DFT results

* monoclinic ZrO₂, niobium replacing zirconium (NbZr), charge -1, spin 1, about C1 symmetry, nucleus: O with 3 Zr at 2.14 to 2.23 Å and 1 Nb at 2.23 Å, 2.23 Å from the atom with the most spin: DD-PBE0 on HSE06 geometries isotropic part of the ¹⁷O hyperfine tensor 1.43 MHz, anisotropic part b of the ¹⁷O hyperfine interaction (A∥ = a_iso + 2b) -1.62 MHz, e²qQ/h for ¹⁷O -0.78 MHz, spin-up minus spin-down electron count in the atom's Voronoi cell 0.061 electrons
* ferroelectric orthorhombic HfO₂, lanthanum–hydrogen defect pair (La_Hf–Hᵢ), charge -1, spin 1/2, about C1 symmetry, nucleus: O with 2 Hf at 2.00 to 2.03 Å and 1 La at 2.40 Å, 2.47 Å from the atom with the most spin: r2SCAN on HSE06 geometries (remark: this charge is never the stable one; the electron may be partly the host's own; in a test radical the isotropic part was over 25% off the all-electron value) isotropic part of the ¹⁷O hyperfine tensor -11.2 MHz, anisotropic part b of the ¹⁷O hyperfine interaction (A∥ = a_iso + 2b) -6.05 MHz
* sapphire (Al₂O₃), yttrium–oxygen defect pair (Y_Al–Oᵢ), charge +1, spin 1/2, about C1 symmetry, nucleus: O with 1 O at 1.32 Å, 2 Al at 1.90 to 2.09 Å and 1 Y at 2.44 Å, 1.32 Å from the atom with the most spin: DD-PBE0 on HSE06 geometries isotropic part of the ¹⁷O hyperfine tensor -29.2 MHz, anisotropic part b of the ¹⁷O hyperfine interaction (A∥ = a_iso + 2b) -55.6 MHz, e²qQ/h for ¹⁷O -15.0 MHz, spin-up minus spin-down electron count in the atom's Voronoi cell 0.283 electrons